Calculated properties

r2SCAN+rVV10 predicts that a C atom (in C6H15O3Ti; bonded to 3 H and C; one of 4 alike) of the adsorbed product of the step O-Ti(OiPr)3* + H2O → O-Ti(OH)(OiPr)2* + iPrOH (earlier: Ti(OiPr)4 binds at O-H and loses OiPr as iPrOH) on OH-terminated m-HfO$_{2}$($\bar{1}$11) (terminal OH: 2.3 nm⁻², bridging OH: 2.3 nm⁻²) (coverage 0.76 per nm²) (remark: the product may have lower forms) has a C-H bond distance of 1.09 Å, a C-C bond distance of 1.52 Å and a vertical offset Δz from the highest non-H atom of the pre-adsorption surface of 2.0 Å.
r2SCAN+rVV10 gives a C atom (bonded to 2 H, C and Zn; one of 2 alike) of intact adsorbed ZnEt2 on pristine copper (111) substrate (coverage 0.67 per nm²) (remark: at best metastable, as a reacted form is lower) a C-H bond distance of 1.10 Å, a C-C bond distance of 1.52 Å, a C-Zn bond distance of 1.99 Å and a vertical offset Δz from the highest non-H atom of the pre-adsorption surface of 2.9 Å.